Simulation summary

| Crystal | Space group | System | Theory | Remark | Result |
|---|---|---|---|---|---|
| thermal ALD of Mo on Mo(321) from Mo(N(CH3)2)4, then NH3 | - | doses: 10 Pa for 2 s then 100 Pa for 10 s, with 5 s purges | a mean-field microkinetic model on rev-vdW-DF2 (worse than guessing on published processes) | this model missed its lab check; every site acts as a step edge in the model; the model has no sink for the precursor's carbon, so any that stays limits growth; saturation is unsure, as dense layers rebuild the surface; no growth of Mo, with solid MoC favoured; that may be false, as this functional puts deposition too far uphill | net Mo growth per cycle (300 °C) 0.00 atoms/nm²; net Mo growth per cycle (400 °C) 0.00 atoms/nm² |
| vacancy-compensated Hf-doped zinc-blende AlN (Hf on 18.8% and vacancies on 6.25% of cation sites) | - | σ = 0, single SQS configuration, Al36Hf9N48 | PBEsol | the same calculation in HSE06 missed its lab check | computed band gap (counting any defect levels) 1.57 eV |
| diamond cubic silicon | Fd-3m | lead at a substitutional site (PbSi), electrically neutral, 1x10^20 defects/cc | PBEsol (partly with r2SCAN force constants) + T-matrix and Boltzmann transport | the same calculation in r2SCAN missed its lab check | lattice thermal conductivity at 300 K (free paths limited by boundaries to 20 nm) 12.0 W/(m K); lattice thermal conductivity at 300 K (free paths limited by boundaries to 100 nm) 22.7 W/(m K); lattice thermal conductivity at 300 K (free paths limited by boundaries to 1000 nm) 32.8 W/(m K) |
| α-cristobalite SiO2(101) with 4.9 Q3 silanols (single Si-OH) per nm² | - | reaction O-MoOCl3* + H2O → O-MoOCl2(OH)* + HCl (co-reactant's ligand exchange; following O-H* + MoOCl4 → O-MoOCl3* + HCl; the grafted Mo is bonded to one O of the surface), 1.63 nm² surface cell | ωB97M-V//r2SCAN+rVV10 with a CCSD(T) cluster correction | not checked against measurements | adsorption energy before reaction (negative if bound) -0.90 eV; reaction energy (from the separated reactants to the separated products) 0.32 eV; reaction energy (from the separated reactants to the adsorbed products, before desorption) -0.13 eV; desorption energy of the gaseous product 0.45 eV |
| the reaction Al(N(CH3)2)Cl* → AlCl* + N(CH3)2* on Al/Co-terminated CoAl(110) | - | - | RPBE//rev-vdW-DF2 | this method puts whole depositions too far uphill | reaction energy (each species adsorbed separately) 0.33 eV |
| dissociative ionization of gaseous IrOCl into IrO + Cl⁺ + 2 e⁻ by electron impact | - | - | r2SCAN-D4//ωB97X-D3(BJ) | not checked against measurements; a ground state's spin is unsure | thermochemical threshold energy at 0 K 17.35 eV |
| gas-phase reaction MoOF → MoF + O | - | - | a collision-limit estimate on PBE0-D3(BJ) with Lindemann falloff | not checked against measurements | log10 of an upper bound on the rate constant in s⁻¹ (300 °C, in 100 Pa of N2) -44.9 |
| rutile TiO2 with 2 Al for Ti and 1 O vacancy in 24 formula units | - | lowest arrangement found, stress-free, space group Amm2 | HSE06 on r2SCAN+rVV10 geometries | not checked against measurements | computed band gap 3.48 eV |